Compound & Space group & Case & Theory & Remark & Result \\
\hline
O vacancy near the SiO$_2$ interface on the polar faces of 4H-SiC (model 3) & - & 0.6 Å into the amorphous SiO2 from interface 2, the C face, (000-1), of 4H-SiC against SiO2, at a site bonded to 1 C + 1 Si & DFT-HSE06 & one site in one model & net spin moment, q = +1 1 μB; min. C-Si distance across vacancy (charge state +1) 3.75 Å; maximum Hirshfeld spin moment on a single atom (C), charge state +1 0.60 μB \\
Al$_7$BN$_8$ & Cm & Ir-on-B substitution, alloy with an ordered atomic arrangement & r²SCAN with HSE06 band edges & spin-orbit coupling matters here, and is left out; less sure for a partly filled d or f shell; a charge may not be stable; an unsure finite-size correction; the carriers may be the host's own; the host's gap may be too narrow & (−4/−3) thermodynamic transition level above the valence band edge 4.94 eV; (−4/−3) thermodynamic transition level below the conduction band edge 0.14 eV \\
hydroxylated β-Ga2O3(010), with 5.8 terminal OH and 5.8 bridging OH per nm² & - & Cl atom (in Cl5Si2; bonded to Si; accepting an H bond from O) of the adsorbed product of the step O-H* + Si2Cl6 → O-Si(SiCl3)Cl2* + HCl (SiCl3 = trichlorosilyl), coverage 0.73 per nm² & r²SCAN+rVV10 & the product may have lower forms & length of the Cl–Si bond 2.32 Å; d(H···A) of the H-bond accepted from O 2.60 Å; perpendicular height above the outermost heavy atom of the adsorbate-free substrate 1.4 Å \\
N on O's site near the interface of amorphous Al2O3 on amorphous InGa3Zn2O8 & - & 0.7 Å into the amorphous Al2O3 from interface 1, at a site bonded to 3 Al & DFT-r2SCAN & one site in one model; the glass itself may hold the carrier; includes a wider rearrangement of the stack; not converged with the cell's size; the same calculation in HSE06 missed its lab check & trap energy E$_T$ − E$_V$ for the +1/0 transition, with respect to the a-InGa$_3$Zn$_2$O$_8$ valence band 0.94 eV \\
amorphous Ga-Zn-O with Ga:Zn = 1:5 & - & O atom (of a hydroxyl; neighbours Zn at 1.98 Å (which has 4 O), Zn at 1.98 Å (4 O), Zn at 2.15 Å (5 O); H at 0.972 Å; 0.97 Å from the defect) at interstitial H (charge -1; as a hydroxyl; nearest metals Zn at 2.4 Å, Zn at 2.5 Å, Zn at 2.5 Å, Zn at 2.8 Å and Zn at 3.1 Å) & HSE06 on r²SCAN geometries & such values missed their lab check; a learned potential made the glass; it may ionize in a larger cell; metals trap two of the electrons, and in HSE06 such forms are almost never as stable as charge +1 & ¹⁷O C_Q -6.30 MHz; electric field gradient asymmetry parameter 0.30 \\
MgZnO2 (Pmc21) with F on 3.12% of the O sites (1.3×10²¹ cm⁻³) & - & ordered alloy, periodic array of neutral dopants, site beside 2 Mg and 2 Zn, at the undoped r2SCAN lattice, site symmetry m, no spin-orbit coupling & TASK on r²SCAN geometries & the same calculation in HSE06 missed its lab check; another form is close in energy, and other methods may prefer it & Burstein–Moss shift of the undoped host at the same electron concentration in the rigid-band approximation 1.032 eV; rigid-band conductivity effective mass of the pure host at the same free-electron density 0.515 mₑ; bare plasma frequency ω$_p$ of the pristine host under rigid-band n-type doping to the same carrier density 1.88 eV \\
perovskite cell of 8 BaTiO$_3$ units with co-substitution of 4 Ba by Sr and 4 Ti by Zr & - & single SQS, zero stress, space group P1, pseudocubic axes with a ≤ b ≤ c & PBEsol on r²SCAN+rVV10 geometries & this method missed its lab check & electronic dielectric constant along a 5.30; b-axis optical permittivity 5.27; cc component of the high-frequency dielectric tensor ε$_∞$ 5.23 \\
glassy InGaZnO$_4$ & - & Ga atom (bonded to 4 O; 3.19 Å from the defect) at an O vacancy (charge +2; the missing O was bonded to 1 In, 1 Ga and 2 Zn; nearest metals Zn at 1.9 Å, Ga at 2.0 Å, Zn at 2.4 Å, In at 2.5 Å and Ga at 3.2 Å) & HSE06 on r²SCAN geometries & such values missed their lab check; a learned potential made the glass & ⁷¹Ga QCC (C_Q) 10.8 MHz \\
gaseous BiF & - & name: bismuth monofluoride & binary-encounter-Bethe (BEB) theory on G0W0 levels//ωB97X-D3(BJ) & not checked against measurements & energy of the electron-impact ionisation cross-section maximum 66 eV \\
amorphous Ga-Zn oxide (Ga:Zn = 1:1) & - & O atom (bonded to 2 Ga and 1 Zn; 3.02 Å from the defect) at interstitial H (charge -1; as a hydroxyl; nearest metals Zn at 2.4 Å, Ga at 2.5 Å, Ga at 2.6 Å, Zn at 2.6 Å and Ga at 2.9 Å) & DFT-r2SCAN & such values missed their lab check; a learned potential made the glass; metals trap two of the electrons & ¹⁷O C_Q 4.52 MHz; electric field gradient asymmetry parameter 0.16 \\
RuSi & Pm$\bar{3}$m & migration of the Be interstitial & DFT-r2SCAN & not checked against measurements & migration barrier in all three dimensions 0.87 eV; solution energy at the highest saddle point, relative to bulk Be 4.89 eV \\
2H-WS$_2$ & - & complex of H at an interstitial site and a Cl-on-S substitution, 2H polytype, at the measured lattice, charge 0, Cs symmetry, atom: the defect's H, with 1 W and 1 Cl as neighbours & DFT-r2SCAN & - & highest local vibrational mode (LVM) frequency with only this atom allowed to move 2332 cm-1; second-highest vibrational wavenumber from the single-atom partial Hessian (all other atoms frozen) 772 cm-1; ν̃_E (softest axis, all other atoms fixed) 625 cm-1 \\
ZrSiO$_4$ & I4$_1$/amd & complex of an O vacancy and a N-on-O substitution, net charge 0, electron spin 1/2, roughly Cs local symmetry & DD-PBE0 on HSE06 geometries & this charge is never the stable one & total spin population on the N atoms 0.11 electrons; total spin population on the O atoms 0.24 electrons; total spin population on the Si atoms 0.46 electrons; total spin population on the Zr atoms 0.20 electrons \\
diamond-cubic Ge & Fd-3m & N on Ge's site next to a vacancy of Ge, at the measured lattice, charge 0, spin 1/2, about Cs symmetry, nucleus: Ge with 3 Ge at 2.47 to 2.55 Å, 3.53 Å from the atom with the most spin, mean of 2 alike & DFT-HSE06 & probably depends on the cell's size; sensitive to the k-mesh & net spin within the atom's Voronoi cell 0.043 electrons; l = 0 projected spin population in the atom's PAW sphere 0.009 electrons; local p-channel spin population (PAW-sphere projection) 0.013 electrons; integrated d spin density inside the atomic PAW sphere 0.003 electrons \\
supported 3-atom Sn cluster on adsorbate-free C54-TiSi$_2$(001) & - & - & r²SCAN+rVV10 & the thin slab distorts; the surface is metastable, as it has a lower form; this method missed its lab check; reactions weren't searched for, so a lower one may exist & energy of the surface-bond-breaking configuration relative to the lowest-energy intact configuration -0.11 eV \\
bare Pt(111) surface & - & ordered monolayer of the alkyne C8H6 (R-C≡CH → RCC* + ½ H2, R = phenyl), 5 molecules/nm², 2 per cell & BEEF-vdW on rev-vdW-DF2 geometries & not checked against measurements; includes a rearrangement of the surface & average reaction energy per adsorbate (uncoated surface and gas as reference, negative = favourable) -1.00 eV \\